DFT results

LiMgZnMn₃O₈ (space group R3m, rhombohedral) (-2.25% (0001) biaxial strain) was studied in optB88-vdW, where its electronic density of states near the Fermi level (within about 0.4 eV) equals 0.202 states/eV per atom, its DOS spin polarization near EF equals -97.13 % and its max. atomic spin moment ms equals 2.393 Bohr magnetons.
Within DFT-LDA, ScAgCdAl (space group F4̄3m, cubic) is found to have an atomic volume of 17.6 Å³ per atom.
MgZn5O6 (space group P31m) (-1% biaxial strain in the (10-10) plane) was studied in DFT (PBE), where its atomic volume equals 12.2 Å³ per atom.
Within PET-OMat-S (machine-learned potential), ZrTiNbN₃ (space group I4mm, tetragonal) (+0.5% (001) biaxial strain) is found to have an atomic volume of 11.1 Å³ per atom.
gamma-MoC (space group P-6m2) was studied in DFT (PBEsol), where its ρ_calc equals 8.841 g cm⁻³, its mean nearest-neighbour (NN) spacing equals 2.179 angstrom, its lattice parameter a equals 2.890 angstrom, its unit-cell edge length c equals 2.804 angstrom and its average distance from the C site to its 6 nearest neighbors equals 2.179 angstrom. When it is measured, the density is 8.7 g/cm³ (γ, hexagonal) and a = 2.9, c = 2.81 Å (simple hexagonal).
ordered Sc₀.₇₅Ga₀.₂₅N (space group Cmmm, orthorhombic) was studied in PET-MAD-S 1.6 (machine-learned potential), where its atomic volume equals 10.9 Å³ per atom.
Cr3Si-type Ti₃Pt (-1.5% strain applied along the [111] axis) was studied in PET-OMat-S (machine-learned potential), where its strain energy equals 1.777 meV/atom and its applied uniaxial stress (σ > 0 for tension) equals -2.305 GPa.
HMnO₂ (space group Cmcm, orthorhombic) (same cell size and shape as HCoO₂) was studied in DFT (r2SCAN), where its total magnetic moment per atom equals 1.00 Bohr magnetons per atom.
Within DFT-LDA, 4H-silicon is found to have an elastic stiffness coefficient c33 of 212.3 GPa, an elastic stiffness coefficient c44 of 54.11 GPa, an isotropic Poisson ratio (VRH) of 0.227, a Vickers hardness HV from an empirical formula of 9.786 GPa, a speed of sound (longitudinal, polycrystalline) of 8.766 km s⁻¹ and an isotropic aggregate VS of 5.212 km s⁻¹. Experiment gives Si (Fd-3m) a Poisson's ratio of 0.27 (single crystal, in (100) plane), a longitudinal speed of sound of 9.04 km/s and a transverse speed of sound of 5.33 km/s. Experiment gives Si (cubic, Fd-3m) a Knoop hardness of 1150 kgf/mm² (298 K).
Within rev-vdW-DF2, As2Se5 (space group Fdd2) (remark: doubtful: it relaxed to a cell whose proportions differ from the given one's by over 8%) is found to have an atomic volume of 29.9 Å³ per atom.
Within rev-vdW-DF2, Pb₂NiN₂ (space group I4/mmm, tetragonal) (pressure: 4 GPa) is found to have a volume strain εV of -6.561 %.
Within DFT (PBE), MnFeC₂O₆ (space group R3̄, rhombohedral) is found to have a lattice parameter a of 4.762 angstrom, a unit-cell edge length c of 15.60 angstrom, a ρ_calc of 3.752 g cm⁻³, a mean nearest-neighbour (NN) spacing of 1.475 angstrom, a shortest center-to-vertex distance in the O coordination polyhedron of 1.298 angstrom and a longest O bond length in the first coordination shell of 1.298 angstrom.
NbWS2Se2 (space group P3m1) (+2% biaxial strain in the (0001) plane) was studied in PBE+D3(BJ), where its electronic density of states near the Fermi level (within about 0.2 eV) equals 0.486 states/eV per atom, its strain energy equals 10.74 meV/atom and its avg. in-plane stress (+ = tension) equals 4.468 GPa.
Ga₃SbN₄ (space group P4̄3m, cubic) was studied in DFT (PBE) (remark: without LO-TO splitting), where its ω_max(Γ) equals 524 cm^-1.
PbSrTi₂O₆ (space group P4mm, tetragonal) was studied in DFT (PBEsol) (remark: without LO-TO splitting), where its ω_max(Γ) equals 762 cm^-1.
Within DFT (PBEsol), BaCd₂S₃ (space group Cmmm, orthorhombic) (pressure: 4 GPa) is found to have an electronic density of states near the Fermi level (within about 0.2 eV) of 0.130 states/eV per atom.